Calculated properties

| Compound | Space group | Case | Theory | Result |
|---|---|---|---|---|
| orthorhombic Zr-Ga compound Zr3Ga4 | Immm | - | SOGGA11 | N(E) within ~0.2 eV of EF 0.486 states/eV per atom |
| monoclinic Co-Pd compound CoPd2 | C2/m | no spin | DFT-PBEsol | N(E) within ~0.2 eV of EF 2.539 states/eV per atom; energy difference ΔE relative to the calculation started from ferromagnetic (FM) order 484.6 meV per Co atom |
| beta-CeZnPO | - | +0.75% biaxial strain in the (10-10) plane | DFT-PBEsol | N(E) within ~0.2 eV of EF 1.375 states/eV per atom; spin polarization near EF 93.58 %; maximum spin magnetic moment on a single atom 0.848 μB; strain energy 1.011 meV per atom; mean in-plane normal stress in the tension-positive convention 1.429 GPa |
| CoAg2Al2 | Imm2 | - | DFT (LDA) | N(E) within ~0.2 eV of EF 0.428 states/eV per atom |